Calculated properties

[r2SCAN] Cu3 Ge4 Ru1 Sr2 [P-4m2]: n(Ge 4p) per atom summed over filled states = 3.2, Ge 4p-band center vs. E_F (occupied states) = -3.07 eV
[r2SCAN] Hf5ZrN4 [C2/m]: cell volume per atom = 14 A^3/atom
[r2SCAN] Sr2Pd3AuGa4 [P-4m2]: n(Ga 4p) per atom summed over filled states = 2.3, Ga 4p-band center vs. E_F (occupied states) = -2.74 eV
[r2SCAN+U] Cr1 O6 V2 [P-1]: average partial charge on chromium by Bader partitioning = 1.95 e, average partial charge on vanadium by Bader partitioning = 2.23 e, average partial charge on oxygen by Bader partitioning = -1.07 e
[r2SCAN+rVV10] Sn5AsTe4 [I4/mmm], 119Sn Mössbauer spectrum: average isomer shift relative to CaSnO3 or SnO2 = 3.25 mm/s
[r2SCAN] gamma′-V2O5: bulk elastic modulus = 30 GPa; vs experiment: V2O5 (Pmmn): bulk modulus 50 GPa
[r2SCAN] Ti3Pt4Si4 [Immm]: plasma energy = 1.83 eV, r.m.s. Fermi speed = 1.97 ×10⁵ m/s, interconnect figure of merit ρλ = 31.8 ×10⁻¹⁶ Ω m², plasma frequency along the direction where it is lowest = 1.73 eV, Drude plasma energy (maximum over directions) = 1.96 eV, ρλ product along the best axis = 25.9 ×10⁻¹⁶ Ω m²
[r2SCAN+rVV10] Au2 Ba1 Sb1 Se4 [I222]: average partial charge on barium by Bader partitioning = 1.52 e, average partial charge on gold by Bader partitioning = -0.05 e, average partial charge on antimony by Bader partitioning = 1.02 e, average partial charge on selenium by Bader partitioning = -0.61 e
[r2SCAN] Zn13Al3 [Amm2]: average partial charge on zinc by Bader partitioning = -0.13 e, average partial charge on aluminum by Bader partitioning = 0.55 e
[r2SCAN+U] Cu5 O10 V2 [P21/c]: Θ_CW = -20 K
[r2SCAN+rVV10] C12H8Cl2N4Ni [Fdd2]: ΔE_f = 0.0 eV/atom
[r2SCAN+SOC] Sc4CoNi2Pd [R-3m]: orbital contribution to the Co magnetic moment with spins oriented along the c axis = 0.045 μ_B, orbital contribution to the Ni magnetic moment with spins oriented along the c axis = 0.025 μ_B, local orbital moment on Co for spin quantisation along the a axis = 0.046 μ_B, local orbital moment on Ni for spin quantisation along the a axis = 0.025 μ_B